| Crystal | Space group | Case | Method | Remark | Result |
|---|---|---|---|---|---|
| SiSnGe2O8 | Cmmm | - | PBEsol | - | directionally averaged hole effective mass (harmonic mean) 1.379 mₑ; arithmetic mean of the Voigt and Reuss shear moduli 130.2 GPa; isotropic Young's modulus in the Voigt–Reuss–Hill (VRH) scheme 328.5 GPa; νH 0.261; longitudinal wave velocity of the polycrystalline aggregate 8.189 km s⁻¹ |
| InAlS3 | P63/mmc | - | LDA | - | directionally averaged hole effective mass (harmonic mean) 0.731 mₑ; arithmetic mean of the Voigt and Reuss shear moduli 34.59 GPa; isotropic Young's modulus in the Voigt–Reuss–Hill (VRH) scheme 91.90 GPa; stiffness matrix element C11 126.5 GPa; stiffness matrix element C12 87.37 GPa |
| AgLi3H8N4 | I-4 | +3% isotropic strain within the (001) plane | PBEsol | doubtful | directionally averaged hole effective mass (harmonic mean) 2.551 mₑ |
| Ga3AlP4 | R3m | - | LDA | - | directionally averaged hole effective mass (harmonic mean) 0.226 mₑ |